Calculated properties

Crystal  Space group  Method  Result
AgAl$_7$Ca$_2$  P-4m2  DFT (r2SCAN)  resistivity times mean free path along worst axis 123 ×10⁻¹⁶ Ω m²
CdNiO$_6$Te$_2$  P1  r2SCAN+U  formation energy -1.18 eV/atom
Y2InAs  R-3m  r2SCAN+rVV10  permittivity at 633 nm (ε1) 6.4; permittivity at 633 nm (ε2) 13
K4PaTa3O12  Im-3m  DFT (r2SCAN)  mean electron effective mass 0.79 m_e
TlSb(SO4)2  P-3  DFT (r2SCAN)  energy above hull 34 meV/atom; cohesive energy 4.14 eV/atom; density 4.57 g/cm³; formation energy with spin-orbit coupling -1.345 eV/atom
AlMgSr  Pnma  DFT (r2SCAN)  states at the Fermi level per eV per atom of its element (Sr 4d) 0.73; states at the Fermi level per eV per atom of its element (Al 3p) 1.30
BiTaTi$_6$  Amm2  DFT (r2SCAN)  mean Bader charge (Ti) 0.50 e; mean Bader charge (Ta) -1.55 e; mean Bader charge (Bi) -1.47 e
GeLiTe$_3$V  P2$_1$/m  hybrid DFT (HSE06)  theoretical band gap 0.51 eV
Ag6Au5Zn  C2/m  DFT (r2SCAN)  permittivity at 633 nm (ε1) -17; permittivity at 633 nm (ε2) 2.6
Ir$_2$NbSrTa  I-4m2  DFT (r2SCAN)  electrons per atom (filled shells, Ta 5d) 4.0; band centre from the Fermi level (filled shells, Ta 5d) -2.89 eV; electrons per atom (filled shells, Nb 4d) 4.3; band centre from the Fermi level (filled shells, Nb 4d) -2.86 eV; electrons per atom (filled shells, Ir 5d) 7.9; band centre from the Fermi level (filled shells, Ir 5d) -3.68 eV
CuGe$_2$NiO$_6$  C2/c  r2SCAN+U  gap slope with pressure -10.9 meV/GPa; theoretical gap slope with log volume 1.22 eV; theoretical least direct gap slope with log volume 1.20 eV; log moment slope with log volume 0.00; hydrostatic bulk modulus 112 GPa
La3Ru2Si4  C2/m  DFT (r2SCAN)  states at the Fermi level per eV per atom of its element (La 5d) 0.68; states at the Fermi level per eV per atom of its element (La 4f) 0.091; states at the Fermi level per eV per atom of its element (Ru 4d) 0.69; states at the Fermi level per eV per atom of its element (Si 3p) 0.29